Simulation summary

compound & case & method & remark & result \\
\hline
Ni_3/ML-MoTe₂ (ML = monolayer) & energetically best mounded or standing shape & r2SCAN+rVV10 & an atom lies within the surface & min. d(Ni–Ni), intracluster 2.23 Å; closest contact with a surface Te atom 2.34 Å; Σq_Bader over the cluster atoms -0.62 e; total Hirshfeld spin moment of the cluster 0.0 Bohr magnetons; adhesion energy of the cluster to the support, without cluster relaxation energy (positive = attractive) 6.47 eV \\
adsorbed Ni cluster of size n = 6 on Pt(111) & lowest-energy flat-lying configuration & r2SCAN+rVV10 & - & min. d(Ni–Ni), intracluster 2.45 Å; closest contact with a surface Pt atom 2.44 Å; Σq_Bader over the cluster atoms 1.80 e; total Hirshfeld spin moment of the cluster 6.6 Bohr magnetons; adhesion energy of the cluster to the support, without cluster relaxation energy (positive = attractive) 14.96 eV \\
5-atom Ni nanocluster on the clean (101̄0) face of wurtzite-type ZnO & lowest-energy flat-lying configuration & r2SCAN+rVV10 & - & min. d(Ni–Ni), intracluster 2.25 Å; closest contact with a surface O atom 1.87 Å; Σq_Bader over the cluster atoms 0.81 e; total Hirshfeld spin moment of the cluster 0.3 Bohr magnetons; adhesion energy of the cluster to the support, without cluster relaxation energy (positive = attractive) 7.93 eV \\
4-atom Ni cluster on TiN(111) capped by 1 ML F occupying the N sites of the following layer & energetically best mounded or standing shape & r2SCAN+rVV10 & an idealized termination & min. d(Ni–Ni), intracluster 2.24 Å; closest contact with a surface F atom 2.00 Å; Σq_Bader over the cluster atoms 0.81 e; total Hirshfeld spin moment of the cluster 3.2 Bohr magnetons; adhesion energy of the cluster to the support, without cluster relaxation energy (positive = attractive) 1.59 eV \\
cluster of 3 nickel atoms on hydroxylated monoclinic HfO₂(1̄11) with terminal and bridging OH densities of 2.3 and 2.3 per nm² & lowest-energy flat-lying configuration & r2SCAN+rVV10 & - & min. d(Ni–Ni), intracluster 2.17 Å; closest contact with a surface O atom 1.87 Å; Σq_Bader over the cluster atoms 0.32 e; total Hirshfeld spin moment of the cluster 2.2 Bohr magnetons; adhesion energy of the cluster to the support, without cluster relaxation energy (positive = attractive) 4.43 eV \\